r2SCAN with spin–orbit coupling predicts that Fe2Zn (P-3m1) has a spin magnetisation of 1.52 T.

DFT (r2SCAN) gives Zr4CrBi2 (I4/mcm) a Fermi-level DOS including spin-orbit effects of 0.17 per eV per atom.

DFT (r2SCAN) gives Sc2GaN (R-3m) an interband part of Im ε(ω) at a photon energy of 3 eV of 9.6 and an interband part of Im ε(ω) at a photon energy of 5 eV of 8.0.

r2SCAN+rVV10 gives C12H11Cl2N5O2 (P-1) a mean Bader basin volume V_Bader of C of 8.8 Å3, a mean Bader basin volume V_Bader of H of 5.8 Å3, a mean Bader basin volume V_Bader of O of 15.4 Å3, a mean Bader basin volume V_Bader of N of 13.8 Å3 and a mean Bader basin volume V_Bader of Cl of 28.9 Å3.

DFT (r2SCAN) predicts that quaternary Heusler MnCoNiSn has a wavelength of the reflectance dip of 500 nm and a reflectivity at the dip wavelength of 31 %.

DFT (r2SCAN) gives CrMn2Ni (P4/mmm) a wavelength of the reflectance dip of 520 nm and a reflectivity at the dip wavelength of 43 %.

DFT (r2SCAN) gives CaSc3(BO3)4 (R32) a shear modulus G of 50.3 GPa, a modulus of elasticity of 135 GPa, a Poisson's ratio of 0.34, a density of 3.09 g/cc, a bulk modulus under hydrostatic loading of 134 GPa and a universal anisotropy of 2.0.

DFT (r2SCAN) predicts that Hf4Ga2CN (P-3m1) has a ρλ figure of merit along the worst transport axis of 21.4 ×10⁻¹⁶ Ω m².

DFT (r2SCAN) gives Ba3ZnPtO6 (R-3c) a Vzz at the Ba nucleus of 11.1 ×10²¹ V/m², a barium electric field gradient (EFG) asymmetry parameter of 0.30, an abs(CQ) for Ba of 63.2 MHz, a highest NQR transition frequency for Ba of 32.1 MHz, a Vzz at the Zn nucleus of -4.06 ×10²¹ V/m² and a zinc electric field gradient (EFG) asymmetry parameter of 0.00.

DFT (r2SCAN) gives Co2P (Pm) a magnetic moment per atom of 0.00 μB per atom.

r2SCAN+rVV10 gives RbKCl6 (P2/m) a Vzz at the Rb nucleus of 2.02 ×10²¹ V/m², a rubidium electric field gradient (EFG) asymmetry parameter of 0.02, an abs(CQ) for Rb of 6.51 MHz, a highest NQR transition frequency for Rb of 3.26 MHz, a Vzz at the K nucleus of 0.91 ×10²¹ V/m² and a potassium electric field gradient (EFG) asymmetry parameter of 0.06.

r2SCAN+rVV10 gives Cs2CeAu2Se4 (C2/m) a Vzz at the Cs nucleus of -6.46 ×10²¹ V/m², a cesium electric field gradient (EFG) asymmetry parameter of 0.08, an abs(CQ) for Cs of 0.536 MHz and a highest NQR transition frequency for Cs of 0.115 MHz.

DFT (r2SCAN) gives La6Fe9Al5 (I4/mcm) a lanthanum 5d occupation number per atom of 2.3, a centre of gravity of the occupied La 5d states with respect to the Fermi energy of -1.50 eV, a lanthanum 4f occupation number per atom of 0.1, a centre of gravity of the occupied La 4f states with respect to the Fermi energy of -1.04 eV, an iron 3d occupation number per atom of 6.7 and a centre of gravity of the occupied Fe 3d states with respect to the Fermi energy of -2.66 eV.

DFT (r2SCAN) predicts that CaNiZn4 (Pmma) has an elastic stiffness C11 of 87.1 GPa, an elastic stiffness C12 of 68.9 GPa, an elastic stiffness C13 of 54.3 GPa, an elastic stiffness C22 of 103 GPa, an elastic stiffness C23 of 46.5 GPa and an elastic stiffness C33 of 89.0 GPa.

DFT (r2SCAN) predicts that La6Co13Sn (I4/mcm) has a computed Eg^SOC of 0.00 eV.

r2SCAN+U predicts that 6H-BaFeO3 (P63/mmc) has a N_5d(EF) of Ba in states/(eV·Ba atom) of 0.022, a N_3d(EF) of Fe in states/(eV·Fe atom) of 0.26 and a N_2p(EF) of O in states/(eV·O atom) of 0.24.

DFT (r2SCAN) predicts that RbAgTiF6 (P312) has a Vzz at the Ti nucleus of 0.51 ×10²¹ V/m², a titanium electric field gradient (EFG) asymmetry parameter of 0.00, an abs(CQ) for Ti of 3.04 MHz, a highest NQR transition frequency for Ti of 0.651 MHz, a Vzz at the F nucleus of 4.28 ×10²¹ V/m² and a fluorine electric field gradient (EFG) asymmetry parameter of 0.51.

DFT (r2SCAN) gives MgNi4In (F-43m) a volume of 13.1 A^3/atom.

r2SCAN+rVV10 predicts that C15H14CuIN6O2 (P-1) has a Bader partial charge averaged over Cu sites of 0.58 e, a Bader partial charge averaged over C sites of 0.16 e, a Bader partial charge averaged over O sites of -0.67 e, a Bader partial charge averaged over N sites of -0.35 e, a Bader partial charge averaged over H sites of 0.07 e and a Bader partial charge averaged over I sites of -0.55 e.

DFT (r2SCAN) predicts that IrPtB (Fdd2) has a DOS at EF of 0.41 per eV per atom.

DFT (r2SCAN) gives LiSmSn2 (Cmcm) a plasma energy of 3.36 eV, a root mean square (RMS) electron velocity on the Fermi surface of 6.42 ×10⁵ m/s, a resistivity–mean free path product (ρλ) of 30.4 ×10⁻¹⁶ Ω m², an ωp,min of 1.96 eV, an ωp,max of 3.94 eV and a resistivity–mean free path product along the best axis of 23.7 ×10⁻¹⁶ Ω m².

DFT (r2SCAN) gives FeAsSe (Pmn21) a volume of 16.3 A^3/atom.

hybrid DFT (HSE06) gives C22H24CuN14O6 (P-1) a computed smallest direct band-gap energy Eg,dir of 3.80 eV.

DFT (r2SCAN) predicts that Ru6Ga5Ge (Cmmm) has a Vzz at the Ge nucleus of -0.27 ×10²¹ V/m², a germanium electric field gradient (EFG) asymmetry parameter of 0.43, an abs(CQ) for Ge of 1.27 MHz and a highest NQR transition frequency for Ge of 0.208 MHz.